crystal & symmetry & theory & E$_{form}$ [eV atom⁻¹] \\
\hline
V2MoMn & Fm-3m & r²SCAN & -0.15 \\
Mn$_2$TaTi & Fm-3m, cubic & r²SCAN & -0.13 \\
Al$_2$In$_2$Y$_3$ & C2/m, monoclinic & r²SCAN & -0.53 \\
Ag2Au6Si & P-62m & r²SCAN & 0.02 \\